Computed values

With r²SCAN, we obtain for Al in an interstitial position (Al<sub>i</sub>) in wurtzite gallium nitride (space group P6<sub>3</sub>mc) (defect charge of +3) a distance from Al to Ga (the 4th to 6th nearest Ga) of 2.56 Å and a stretching force constant between Al and Ga (the 4th to 6th nearest Ga) of 6.2 eV/Å².